Computed values

## gaseous Co(tmeda), name: (tetramethylethylenediamine)cobalt
ωB97M-V without VV10//ωB97X-D3(BJ) results
remark: not checked against measurements; a ground state's spin is unsure
mean static electronic polarizability ⟨α⟩: 24.9 Å3

## bulk SiGe (F-43m) in which 1.56% of the germanium sites are occupied by bismuth (impurity density 3.7×10²⁰ cm⁻³), ordered alloy, neutral dopants in a periodic supercell, undoped r2SCAN lattice parameters, without SOC
LAK on r2SCAN geometries results
remark: not checked against measurements
band velocity at EF normalised to the undoped value after correction for band folding by the dopant array: 1.02
spectral weight of the unfolded band at the Fermi surface: 70 %
Bi-projected weight of the band at EF: 8.4 %
host band weight on the substitution site before doping (at the Fermi surface): 0.8 %

## MoO2(CH3)Cl* + H* -> MoO2Cl* + CH4* on Mo (110)
harmonic transition-state theory on r2SCAN+rVV10//rev-vdW-DF2 results
remark: the same calculation in rev-vdW-DF2 missed its lab check on barriers; the saddle is only one stage's, and another may be higher; DFT didn't follow the whole path
base-10 logarithm of the per-site forward rate constant in s⁻¹ at 200 °C and unit coverages: 1.4
base-10 logarithm of the per-site forward rate constant in s⁻¹ at 300 °C and unit coverages: 3.6
base-10 logarithm of the per-site forward rate constant in s⁻¹ at 400 °C and unit coverages: 5.1
base-10 logarithm of the per-site reverse rate constant in s⁻¹ at 300 °C and unit coverages: 5.7

## Mn substituting for Al at the (112)[1-10] symmetric tilt grain boundary in θ-CuAl2, substituting for Al 1.1 Å from the boundary plane, one solute atom per 0.83 nm²
DFT (r2SCAN) results
remark: not checked against measurements
impurity segregation energy with respect to a substitutional lattice site in bulk CuAl2 (negative if bound): -0.37 eV

## amorphous InGaZnO4, O atom (bonded to 3 In and 1 Zn; 3.44 Å from the defect) at interstitial H (charge +1; as a hydroxyl; nearest metals Ga at 2.5 Å, In at 2.6 Å, In at 2.7 Å, In at 2.9 Å and Ga at 2.9 Å)
LAK on r2SCAN geometries results
remark: such values missed their lab check; a learned potential made the glass; includes a lasting rearrangement of the glass
NQCC C_Q for ¹⁷O: -1.47 MHz

## bare TiSi2 (C54) (001), bis(acetylacetonato)dioxomolybdenum adsorbed, supercell area 1.57 nm², p_gas = 10 Pa
transition-state theory on r2SCAN+rVV10 results
remark: not checked against measurements; includes a rearrangement of the surface; the slab has a lower form
log10 θ_mol,eq (fractional, non-reactive) at 250 °C: 0.0

## single Rh adatom at an A-type step on Rh(111) with 50% Mn in the edge row, at every other site
DFT-PBEsol results
remark: the same calculation in r2SCAN+rVV10 missed its lab check on metal adatoms; the added element's arrangement is assumed; one such structure, met by chance
E_ads relative to the isolated atom, incorporated or surface-restructured configuration: -6.617 eV

## amorphous indium gallium zinc oxide with an atomic ratio of In:Ga:Zn = 2:1:3, O atom (bonded to 1 In, 1 Ga and 2 Zn at 1.90 to 2.61 Å), defect-free quenched configuration #1
DFT (r2SCAN) results
remark: such values missed their lab check; a learned potential made the glass
NQCC C_Q for ¹⁷O: -1.76 MHz
η (EFG): 0.80

## the gas-phase ion-pair formation e⁻ + Si(O)H(OH) → Si(O)H⁺ (rearranged) + OH⁻ + e⁻
CCSD(T)//ωB97X-D3(BJ) results
remark: not checked against measurements
0 K thermochemical threshold energy: 9.93 eV

## pair of neutral O and Mg atoms in vacuum, lowest state identified, atoms colliding head-on, vs. initial relative kinetic energy
scalar-relativistic ωB97M-V results
remark: not checked against measurements
r_min(E = 1 eV): 1.372 Å
r_min(E = 3 eV): 1.302 Å
r_min(E = 10 eV): 1.159 Å
r_min(E = 30 eV): 0.959 Å
r_min(E = 100 eV): 0.674 Å
r_min(E = 300 eV): 0.4763 Å

## SiCl3* → SiCl2* + Cl* on the Si-terminated CoSi2(111) surface
rev-vdW-DF2 results
remark: this method missed its lab check
activation energy from the adsorbed reactant: 0.36 eV

## gas-phase dissociation Se(NH2)(NEtMe)⁺ → Se(NEtMe)⁺ + NH2
ωB97M-V//ωB97X-D3(BJ) results
remark: not checked against measurements; the ion is at best metastable
fragmentation energy at 0 K: 2.51 eV

## gas-phase dissociative electron attachment e⁻ + HfF(NMe2)3 → HfF(NMe2)2⁻ + NMe2
r2SCAN-D4//ωB97X-D3(BJ) results
remark: not checked against measurements
0 K thermochemical threshold energy: 3.59 eV

## 2H-tungsten diselenide, Co dopant on a W site
DD-RSH-CAM results
remark: this method missed its lab check on levels
ZPL (e⁻ capture at q = 0): 0.97 eV
Franck–Condon shift for electron capture at charge 0: 0.08 eV
vertical emission energy for radiative electron capture by the 0 state: 0.89 eV
free-to-bound emission linewidth at 300 K (electron capture in charge state 0): 0.15 eV

## titanium monosilicide (Pnma, orthorhombic)
DFT (r2SCAN) results
unrelaxed bulk modulus (homogeneous strain, fixed internal coordinates): 155 GPa

## hydroxylated MgO(111), with 13.1 bridging OH per nm², band of the antisymmetric Si-C stretch of CH3 bonded to Si (mixed with the rock of CH3 bonded to Si; one mode per cell) at the reacting site after the step O-H* + SiMe3(NMe2) → O-SiMe3* + HNMe2, 0.9 nm² per periodic cell
rev-vdW-DF2 results
remark: not checked against measurements; the product may have lower forms
infrared intensity per cell for polarization perpendicular to the surface: 0.0 km/mol

## α-alumina (R-3c, rhombohedral), Zn dopant on an Al site, using elemental reference phases for the atomic chemical potentials
hybrid DFT (HSE06) results
remark: a lower state may be missing; not checked against measurements
formation energy with the Fermi level at midgap: 3.96 eV
stable charge state q at midgap EF: -1 e
defect formation energy of the +1 charge state for EF at the valence band edge: 6.40 eV
defect formation energy of the 0 charge state for EF at the valence band edge: 7.00 eV
defect formation energy of the -1 charge state for EF at the valence band edge: 8.01 eV

## OH-covered monoclinic HfO2(-111) (2.3 terminal OH nm⁻², 2.3 bridging OH nm⁻²), band of the bend of OH bonded to two Hf (the higher in wavenumber of 2 such; 2 modes per cell) at the reacting site before the step O-H* + SiMe3(NMe2) → O-SiMe3* + HNMe2, 1.3 nm² per periodic cell
DFT-PBEsol results
remark: not checked against measurements
infrared intensity per cell for polarization perpendicular to the surface: 0.7 km/mol

## *SiHCl → *SiH + *Cl over Ir(111)
harmonic transition-state theory on RPBE//rev-vdW-DF2 results
log10(k1/s⁻¹), forward step, T = 200 °C: 10.8
log10(k1/s⁻¹), forward step, T = 300 °C: 11.2
log10(k1/s⁻¹), forward step, T = 400 °C: 11.4
base-10 logarithm of the per-site reverse rate constant in s⁻¹ at 300 °C and unit coverages: 10.8

## beta-Si3N4 (P63/m), Ge on Si's site next to O on N's site, charge 0, spin 1/2, on the N site with 3 Si at a mean 1.73 Å, about Cs symmetry, nucleus: N with 3 Si at 1.74 Å, 3.76 Å from the atom with the most spin
hybrid DFT (HSE06) results
remark: this charge is never the stable one
smallest-magnitude principal value of the ¹⁴N hyperfine tensor: 0.64 MHz
¹⁴N A-tensor eigenvalue of intermediate magnitude: 0.66 MHz
principal ¹⁴N hyperfine coupling constant of largest magnitude: 2.75 MHz
core-polarization contribution to the ¹⁴N isotropic hyperfine coupling constant: -0.57 MHz

## gaseous RhO(OH)2⁻, singlet, anion of: dihydroxooxorhodium
r2SCAN-D4//ωB97X-D3(BJ) results
remark: a ground state's spin is unsure
ΔE_elec(triplet − singlet): -0.02 eV

## adatom-reconstructed clean Si(111)-2×2, reaction GeH4(g) → GeH3* + H* (dissociative adsorption; GeH3 goes to the Si adatom and H to the Si rest atom) at an adatom and the nearest rest atom (bare Si and bare Si), in-plane supercell area 1.54 nm²
HSE06-D3(BJ)//r2SCAN+rVV10 results
remark: r2SCAN+rVV10 missed its lab check on barriers
ΔE‡ (from the adsorbed state): 0.89 eV
ΔETS with reactants at infinite separation as reference: 0.50 eV
reverse reaction barrier: 2.61 eV
energetic span δE, max(Ej − Ei) with state j after state i: 0.89 eV

## the gas-phase dissociative electron attachment e⁻ + NiCl2(AsH3) → NiCl(AsH3)⁻ (rearranged) + Cl
CCSD(T)//ωB97X-D3(BJ) results
remark: not checked against measurements
0 K thermochemical threshold energy: 1.38 eV

## α-cristobalite SiO2(101) with 4.9 OCH3 per nm², reaction aniline → NHPh* + H* (by N-H scission, opening one of the surface's Si-O bonds), 1.63 nm² cell
ωB97M-V//r2SCAN+rVV10 results
remark: r2SCAN+rVV10 missed its lab check on barriers
barrier height measured from the adsorbed state: 2.17 eV
ΔE‡ relative to the separated reactants: 1.53 eV

## wurtzite aluminum nitride, Ge dopant on a N site, net spin moment: 1 μB for charge +4, 2 μB for charge +3
HISS results
remark: one charge is never the lowest (negative U); an unsure charge correction; this method missed its lab check
(4+/3+) defect level above the top of the valence band: 1.15 eV
(4+/3+) defect level below the bottom of the conduction band: 5.47 eV

## gaseous TiBr3, name: titanium tribromide
ωB97M-V//ωB97X-D3(BJ) results
remark: unsure, as CCSD(T) disagrees
vertical IE: 9.18 eV

## gas-phase dissociation PdCpF → PdF + Cp
r2SCAN-D4//ωB97X-D3(BJ) results
remark: not checked against measurements; a ground state's spin is unsure
dissociation energy at 0 K: 2.62 eV

## the gas-phase reaction AlHMe2 + H2O → AlMe2(OH) + H2
transition-state theory on ωB97M(2)//PBE0-D3(BJ) results
remark: not checked against measurements; the reactants first form a complex; the barrier from the reactants' complex may be much higher
log10 k_eff (s⁻¹) per molecule at 100 Pa co-reactant pressure and 200 °C: 4.6
log10 k_eff (s⁻¹) per molecule at 100 Pa co-reactant pressure and 300 °C: 4.3
log10 k_eff (s⁻¹) per molecule at 100 Pa co-reactant pressure and 400 °C: 4.1

## diamond-cubic germanium (Fd-3m, cubic), substitutional Br impurity, defects of charge +1, ignoring scattering from mobile carriers
r2SCAN + T-matrix and Boltzmann transport results
remark: this method missed its lab check on dopants that give free carriers; rough, as its electronic state depends on the k-points; rough, as an atom is too loosely held to be harmonic
phonon thermal conductivity at 300 K and a defect density of 1 × 10¹⁷ cm⁻³: 60.2 W/mK
300 K lattice thermal conductivity at a defect density of 1E18 cm-3: 58.6 W/mK
phonon contribution to the thermal conductivity at 300 K with 1 × 10¹⁹ defects per cm³: 49.6 W/mK
κL at 300 K with 1 × 10²⁰ defects/cm³: 28.0 W/mK
phononic thermal conductivity at 300 K with 1 × 10²¹ defects per cubic centimetre: 9.92 W/mK

## Ba-substituted perovskite SrTiO3 (4 Ba on Sr sites per 8 formula units), one quasi-random cell, (001) film clamped to the lattice of LaNiO3, space group P42mc, pseudocubic axes a ≤ b
DFT (LDA) results
remark: the same calculation in r2SCAN+rVV10 missed its lab check; functionals give different forms of the perovskite cell; for one orientation of the dopants; the cell is polar, so this may be a frozen ferroelectric's response; r2SCAN+rVV10 missed a lab check of how strain shifts anatase's soft mode; omits the quantum motion that keeps real SrTiO3 non-polar
wavenumber of the soft transverse optical phonon polarised along a: 227 cm^-1
frequency of the b-polarised soft phonon: 227 cm^-1
soft-mode frequency (E ∥ c): 174 cm^-1
soft-mode dielectric strength normalised to the sum over all polar phonons (E ∥ a): 0.59
Δε_soft/ε_ion along b: 0.59
ratio of the soft-mode dielectric strength to the ionic permittivity along c: 0.39

## bare Co(0001), C atom (in C3H7ClSi; bonded to 2 H, C and Si) of reacted Si(nPr)Cl3 (split into C3H7ClSi (on Co) and 2 × Cl (on Co)), coverage 1.19 per nm²
PBEsol ΔSCF on r2SCAN+rVV10 geometries results
remark: its lab check passed, but had no case like this; other products may be lower
binding energy of the C 1s photoemission line (zero at the Fermi level, calibrated using one measured line): 283.95 eV

## copper interstitial in amorphous CaMgSi2O6, ground-state site in each structural model, averaged over models
HSE06 on r2SCAN geometries results
remark: not checked against measurements; a learned potential made the glass
(2+/1+) defect level above the top of the valence band: 1.99 eV
(1+/1-) defect level above the top of the valence band: 4.51 eV